{"compound": "CoPt3GeSi3", "space_group": "Pm", "system": "biaxially strained by -0.8% in the (010) plane", "method": "TPSS", "DOS within ~0.2 eV of EF [states/eV per atom]": 0.285}
{"compound": "Ti2Ga", "space_group": "Cmcm", "system": "shear strain of +1.5% between the [001] and [100] directions", "method": "DFT (LDA)", "remark": "doubtful: the average over energy may be far from the value at the Fermi level itself, and can even change the other way", "DOS within ~0.2 eV of EF [states/eV per atom]": 1.045}
{"compound": "Cr2Cu5Ni", "space_group": "I4/mmm", "system": "lattice fixed to that of Cr2Co5Ni", "method": "DFT (r2SCAN)", "DOS within ~0.2 eV of EF [states/eV per atom]": 0.393, "spin polarization ratio near the Fermi energy [%]": 29.22, "largest single-site spin moment (m_max) [Bohr magnetons]": 3.352}
{"compound": "ZrMoSi", "space_group": "I4/mmm", "method": "AM05", "DOS within ~0.2 eV of EF [states/eV per atom]": 0.565}
{"compound": "TaNb4Ru5", "space_group": "P2/m", "system": "pressurized to 5 GPa", "method": "revTPSS", "DOS within ~0.2 eV of EF [states/eV per atom]": 0.664}
{"compound": "RhSbS", "space_group": "Pmn21", "system": "[100] axis strained uniaxially by -0.75%", "method": "DFT-PBEsol", "DOS within ~0.2 eV of EF [states/eV per atom]": 0.056, "elastic strain energy [meV atom⁻¹]": 0.472, "tension-positive uniaxial stress [GPa]": -0.988}
{"compound": "CoNiAg6", "space_group": "Cmmm", "method": "DFT-PBEsol", "DOS within ~0.2 eV of EF [states/eV per atom]": 0.681, "largest single-site spin moment (m_max) [Bohr magnetons]": 1.848}
{"compound": "Hf3Zr3PtNi", "space_group": "R3", "method": "DFT (r2SCAN)", "DOS within ~0.2 eV of EF [states/eV per atom]": 1.106}